Computed values

At the RPBE level, a (121)-oriented surface of RuIr₄ intermetallic (space group I4/m) (remark: on (121), next to Ir and Ru) shows a RPBE energy barrier for N₂ dissociation from the molecularly adsorbed state of 2.54 eV, an E_a(N₂(g) dissociative adsorption, RPBE) of 2.28 eV, a RPBE dissociative adsorption energy of N₂ (adjacent fragments) of 0.37 eV and a N₂ dissociation TS energy (RPBE) of 2.282 eV.
At the RPBE level, full-Heusler InZrNi₂ (110) (remark: on (110), next to Ni and Zr) shows a RPBE energy barrier for N₂ dissociation from the molecularly adsorbed state of 1.29 eV, an E_a(N₂(g) dissociative adsorption, RPBE) of 0.75 eV and a N₂ dissociation TS energy (RPBE) of 0.75 eV.
At the RPBE level, a (001)-oriented surface of titanium niobium carbide Ti₂NbC (space group C2/m) (remark: on the Nb side of (001), nearest to Nb) shows a RPBE energy barrier for N₂ dissociation from the molecularly adsorbed state of 0.75 eV, an E_a(N₂(g) dissociative adsorption, RPBE) of 0.03 eV and a RPBE dissociative adsorption energy of N₂ (adjacent fragments) of -4.24 eV.
According to RPBE, a (101)-oriented surface of praseodymium copper silicide Pr₃CuSi₂ (space group Pnma) (remark: on (101), next to Pr) has a RPBE energy barrier for N₂ dissociation from the molecularly adsorbed state of 1.08 eV and a N₂ dissociation TS energy (RPBE) of -0.472 eV.
At the RPBE level, Ti₄C₃O (01-18) (space group R-3m) (remark: on (01−18), next to C and Ti) shows a RPBE energy barrier for N₂ dissociation from the molecularly adsorbed state of 2.09 eV, an E_a(N₂(g) dissociative adsorption, RPBE) of 1.89 eV, a RPBE dissociative adsorption energy of N₂ (adjacent fragments) of -0.07 eV and a N₂ dissociation TS energy (RPBE) of 1.887 eV.
At the RPBE level, B19 IrW (001) (remark: on (001), next to Ir and W) shows a RPBE energy barrier for N₂ dissociation from the molecularly adsorbed state of 1.43 eV, an E_a(N₂(g) dissociative adsorption, RPBE) of 1.34 eV, a RPBE dissociative adsorption energy of N₂ (adjacent fragments) of 0.73 eV and a N₂ dissociation TS energy (RPBE) of 1.339 eV.
At the RPBE level, a (211)-oriented surface of hafnium gallium silicide Hf₄GaSi (space group P4/mcc) (remark: on (211), next to Hf) shows a RPBE energy barrier for N₂ dissociation from the molecularly adsorbed state of 0.90 eV.
According to RPBE, a (101)-oriented surface of zirconium molybdenum silicide ZrMoSi (space group Pnma) (remark: on (101), next to Mo and Zr) has a RPBE energy barrier for N₂ dissociation from the molecularly adsorbed state of 1.20 eV and a RPBE dissociative adsorption energy of N₂ (adjacent fragments) of -4.10 eV.